First-principles data

DFT (r2SCAN) predicts that Ag2Sr5Zn in I4/mcm, tetragonal has a ρλ figure of merit along the worst transport axis of 39.0 ×10⁻¹⁶ Ω m² and a current spin polarisation P of -11 %.
DFT (r2SCAN) gives Co2Ga3Sc2 in C2/m, monoclinic a ρλ figure of merit along the worst transport axis of 23.1 ×10⁻¹⁶ Ω m².
DFT (r2SCAN) gives PdIrTeO6 in P-31c a ρλ figure of merit along the worst transport axis of 50.2 ×10⁻¹⁶ Ω m² and a current spin polarisation P of 100 %.
DFT (r2SCAN) gives Y8RhZn2 in C2/m a ρλ figure of merit along the worst transport axis of 39.7 ×10⁻¹⁶ Ω m² and a current spin polarisation P of 13 %.
DFT (r2SCAN) predicts that Co4GaGe3Sc2 in P-4m2, tetragonal has a ρλ figure of merit along the worst transport axis of 29.5 ×10⁻¹⁶ Ω m².
DFT (r2SCAN) gives Ir2SbY5 in I4/mcm, tetragonal a ρλ figure of merit along the worst transport axis of 26.1 ×10⁻¹⁶ Ω m².
DFT (r2SCAN) gives BGeTa3 in Cmcm, orthorhombic a ρλ figure of merit along the worst transport axis of 30.0 ×10⁻¹⁶ Ω m².
r2SCAN+rVV10 gives ordered La2SbTe0.5S0.5 in Imma, orthorhombic a ρλ figure of merit along the worst transport axis of 29.6 ×10⁻¹⁶ Ω m².
DFT (r2SCAN) predicts that Pd5Te in C2/m has a ρλ figure of merit along the worst transport axis of 23.0 ×10⁻¹⁶ Ω m².
DFT (r2SCAN) gives MgPd2Al in P4/mmm a ρλ figure of merit along the worst transport axis of 9.27 ×10⁻¹⁶ Ω m².
DFT (r2SCAN) predicts that Ge3NTi5 in P6_3/mcm, hexagonal has a ρλ figure of merit along the worst transport axis of 26.9 ×10⁻¹⁶ Ω m².
DFT (r2SCAN) predicts that F6MgNaZn in P4_2nm, tetragonal has a ρλ figure of merit along the worst transport axis of 111 ×10⁻¹⁶ Ω m² and a current spin polarisation P of -100 %.
r2SCAN+rVV10 gives Y5GeSe5 in C2/m a ρλ figure of merit along the worst transport axis of 47.5 ×10⁻¹⁶ Ω m².
r2SCAN+rVV10 predicts that InTi4Te8 in R-3m has a ρλ figure of merit along the worst transport axis of 260 ×10⁻¹⁶ Ω m² and a current spin polarisation P of 55 %.
DFT (r2SCAN) gives Ca2Rh4Sn3Zn in P-4m2, tetragonal a ρλ figure of merit along the worst transport axis of 24.0 ×10⁻¹⁶ Ω m².
DFT (r2SCAN) predicts that Co9LaTa2 in R-3m, rhombohedral has a ρλ figure of merit along the worst transport axis of 46.0 ×10⁻¹⁶ Ω m².